Computed values

formula & theory & remark & result \\
\hline
Pnma TiSi(210) on Fm-3m TaN(100) & r²SCAN+rVV10 & - & work of interfacial separation 2.16 J/m^2; minimum distance across the interface d$_{min}$ 2.21 Å; contact potential difference (CPD) 1.38 eV \\
R-3m BaSiF6(10-10) on P21/c TaON(100) & r²SCAN+rVV10 & - & work of interfacial separation 0.725 J/m^2; minimum distance across the interface d$_{min}$ 2.23 Å; dipole-induced potential shift at the interface -0.848 eV \\
film of Nb (110) [Im$\bar{3}$m] on Bi$_2$Te$_2$S (0001) [R$\bar{3}$m] & r²SCAN+rVV10 & this method failed a lab check: work of separation & work of interfacial separation 1.94 J/m^2 \\
film of AlP (110) [F$\bar{4}$3m] on Bi$_2$Te$_3$ (0001) [R$\bar{3}$m] & r²SCAN+rVV10 & - & work of interfacial separation 0.294 J/m^2; minimum distance across the interface d$_{min}$ 2.98 Å; dipole-induced potential shift at the interface 0.581 eV \\
Nb (110)/Nb$_2$C (0001) & r²SCAN+rVV10 & - & work of separation (WoS) 5.07 J/m^2; work of adhesion (lesser of the work of separation and twice the metal surface energy) 4.96 J/m^2; contact angle (CA) 0 °; interfacial separation 2.45 Å \\
P4/mbm RbAlF4(001) on I41/a CaWO4(001) & r²SCAN+rVV10 & - & work of interfacial separation 0.197 J/m^2; minimum distance across the interface d$_{min}$ 3.04 Å; dipole-induced potential shift at the interface -0.270 eV \\
film of Cu (100) [Fm$\bar{3}$m] on SrCeN$_2$ (10$\bar{1}$4) [R$\bar{3}$m] & r²SCAN+rVV10 & this method failed a lab check: work of separation & work of interfacial separation 1.49 J/m^2 \\
I4/mmm Ba2ZnN2(001) on C2/m Ga2O3(100) & r²SCAN+rVV10 & - & work of interfacial separation 0.706 J/m^2; minimum distance across the interface d$_{min}$ 3.01 Å; dipole-induced potential shift at the interface -2.70 eV \\
Cmcm Nb2B3(010) on Pmn21 Cu2HgSiS4(110) & r²SCAN+rVV10 & this method failed a lab check: work of separation & work of interfacial separation 2.15 J/m^2 \\
film of FeP$_2$ (010) [Pnnm] on CuGaSe$_2$ (103) [I$\bar{4}$2d] & r²SCAN+rVV10 & - & work of interfacial separation 1.13 J/m^2; minimum distance across the interface d$_{min}$ 2.18 Å; dipole-induced potential shift at the interface 0.248 eV \\
P63mc CuI(10-10) on R-3c Al2O3(0001) & r²SCAN+rVV10 & - & work of interfacial separation 0.533 J/m^2; minimum distance across the interface d$_{min}$ 2.06 Å; dipole-induced potential shift at the interface 0.101 eV \\
film of Tm$_2$O$_2$S (01$\bar{1}$1) [P$\bar{3}$m1] on Y$_2$O$_3$ (110) [Ia$\bar{3}$] & r²SCAN+rVV10 & - & work of interfacial separation 1.76 J/m^2; minimum distance across the interface d$_{min}$ 2.22 Å; dipole-induced potential shift at the interface 1.98 eV \\
film of BaTe (100) [Fm$\bar{3}$m] on Ca$_3$BiN (100) [Pm$\bar{3}$m] & r²SCAN+rVV10 & - & work of interfacial separation 0.808 J/m^2; minimum distance across the interface d$_{min}$ 2.58 Å; dipole-induced potential shift at the interface 0.103 eV \\
film of CsS (011) [Immm] on ZnSe (110) [F$\bar{4}$3m] & r²SCAN+rVV10 & - & work of interfacial separation 0.372 J/m^2; minimum distance across the interface d$_{min}$ 2.48 Å; dipole-induced potential shift at the interface -2.04 eV \\
film of Ar (100) [Fm$\bar{3}$m] on SrSiO$_3$ (11$\bar{1}$) [C2/c] & r²SCAN+rVV10 & - & work of interfacial separation 0.148 J/m^2; minimum distance across the interface d$_{min}$ 3.15 Å; dipole-induced potential shift at the interface -0.217 eV \\
I-42d CuInTe2(110) on F-43m BP(110) & r²SCAN+rVV10 & - & work of interfacial separation 1.01 J/m^2; minimum distance across the interface d$_{min}$ 2.18 Å; dipole-induced potential shift at the interface -0.745 eV \\
film of InSb (100) [F$\bar{4}$3m] on TaON (11$\bar{1}$) [P2$_1$/c] & r²SCAN+rVV10 & - & work of interfacial separation 0.513 J/m^2; minimum distance across the interface d$_{min}$ 2.21 Å; dipole-induced potential shift at the interface 0.0660 eV \\
film of PtTe (0001) [R$\bar{3}$m] on Ge (111) [Fd$\bar{3}$m] & r²SCAN+rVV10 & this method failed a lab check: work of separation & work of interfacial separation 1.43 J/m^2 \\
film of YN (100) [Fm$\bar{3}$m] on InGaO$_3$ (10$\bar{1}$2) [P6$_3$/mmc] & r²SCAN+rVV10 & - & work of interfacial separation 1.71 J/m^2; minimum distance across the interface d$_{min}$ 2.19 Å; dipole-induced potential shift at the interface -2.63 eV \\
film of NaCl (100) [Fm$\bar{3}$m] on NaN$_3$ (01$\bar{1}$2) [R$\bar{3}$m] & r²SCAN+rVV10 & - & work of interfacial separation 0.263 J/m^2; minimum distance across the interface d$_{min}$ 2.60 Å; dipole-induced potential shift at the interface 0.461 eV \\
film of Sr$_2$NI (0001) [R$\bar{3}$m] on Al$_2$O$_3$ (100) [C2/m] & r²SCAN+rVV10 & - & work of interfacial separation 0.172 J/m^2; minimum distance across the interface d$_{min}$ 3.48 Å; dipole-induced potential shift at the interface -0.231 eV \\
film of TiN (100) [Fm$\bar{3}$m] on KSmS$_2$ (10$\bar{1}$4) [R$\bar{3}$m] & r²SCAN+rVV10 & this method failed a lab check: work of separation & work of interfacial separation 0.582 J/m^2 \\
film of MoS$_2$ (0001) [P6$_3$/mmc] on V$_2$O$_5$ (001) [P2$_1$/m] & r²SCAN+rVV10 & - & work of interfacial separation 0.213 J/m^2; minimum distance across the interface d$_{min}$ 2.89 Å; dipole-induced potential shift at the interface -1.63 eV \\
I-42d SiO2(100) on Pnma P2O5(100) & r²SCAN+rVV10 & - & work of interfacial separation 0.657 J/m^2; minimum distance across the interface d$_{min}$ 1.66 Å; dipole-induced potential shift at the interface -2.74 eV \\
film of Tl (0001) [P6$_3$/mmc] on ZrO$_2$ (110) [P2$_1$/c], fit 2 & r²SCAN+rVV10 & this method failed a lab check: work of separation & work of interfacial separation 0.657 J/m^2 \\
film of NbIr$_3$ (111) [Pm$\bar{3}$m] on TiTe$_2$ (0001) [P$\bar{3}$m1], fit 2 & r²SCAN+rVV10 & - & work of interfacial separation 1.76 J/m^2; minimum distance across the interface d$_{min}$ 2.61 Å; contact potential difference (CPD) 0.229 eV \\
film of TaRu (101) [P4/mmm] on SrMnO$_3$ (110) [Pm$\bar{3}$m] & r²SCAN+rVV10 & this method failed a lab check: work of separation & work of interfacial separation 3.82 J/m^2 \\
film of MoO$_2$ (101) [P4$_2$/mnm] on TiGe$_2$ (001) [Fddd] & r²SCAN+rVV10 & - & work of interfacial separation 2.22 J/m^2; minimum distance across the interface d$_{min}$ 1.88 Å \\
film of La (0001) [P6$_3$/mmc] on SrO (100) [Fm$\bar{3}$m] & r²SCAN+rVV10 & this method failed a lab check: work of separation & work of interfacial separation 0.981 J/m^2 \\
R-3m RbHoO2(0001) on F-43m CdS(110) & r²SCAN+rVV10 & - & work of interfacial separation 0.270 J/m^2; minimum distance across the interface d$_{min}$ 3.47 Å; dipole-induced potential shift at the interface -2.76 eV \\
film of SrBi$_2$O$_4$ (100) [C2/m] on MgS (100) [Fm$\bar{3}$m] & r²SCAN+rVV10 & - & work of interfacial separation 0.328 J/m^2; minimum distance across the interface d$_{min}$ 2.11 Å; dipole-induced potential shift at the interface -1.21 eV \\
film of Ba$_2$HfS$_4$ (001) [I4/mmm] on MgTiO$_3$ (10$\bar{1}$4) [R$\bar{3}$] & r²SCAN+rVV10 & - & work of interfacial separation 0.736 J/m^2; minimum distance across the interface d$_{min}$ 2.48 Å; dipole-induced potential shift at the interface -0.788 eV \\